DFT results

copper silver selenide (Cmme) / HSE / computed VBM–CBM gap 1.53 eV
PbCdY (P-62m) / r²SCAN / computed VBM–CBM gap 0.00 eV
ZrOSe (Pnma) / DD-r2SCANH with spin-orbit coupling / computed VBM–CBM gap 2.52 eV
tellurium dioxide (I41/a) / DD-r2SCANH with spin-orbit coupling / computed VBM–CBM gap 4.65 eV [experimental value: TeO2 (amorphous): optical gap = 3.37 eV]
gold(I) chloride (P42/ncm) / HSE06 with spin-orbit coupling / computed VBM–CBM gap 2.74 eV
Tl2Si2O7 (C2/m) / HSE / computed VBM–CBM gap 2.60 eV
CsK2P11 (R32) / r2SCAN+rVV10 / computed VBM–CBM gap 2.09 eV
SnZr2O5 (P21/c) / r²SCAN / computed VBM–CBM gap 2.72 eV
K2TeI2Br4 (I4/m) / HSE / computed VBM–CBM gap 2.29 eV
BiBa3N (R3m) / HSE / computed VBM–CBM gap 0.95 eV
MgSrBaTeO6 (F-43m) / r²SCAN / computed VBM–CBM gap 3.14 eV
Sr2CuSbI2 (R3m) / HSE / computed VBM–CBM gap 1.08 eV
TcLiN2 (P63/mmc) / HSE / computed VBM–CBM gap 0.80 eV
CdNaF3 (Cmcm) / r²SCAN / computed VBM–CBM gap 4.31 eV
TaLiN2 (P-6m2) / HSE / computed VBM–CBM gap 0.00 eV
MoTiHg3O2F8 (P-1) / HSE / computed VBM–CBM gap 3.20 eV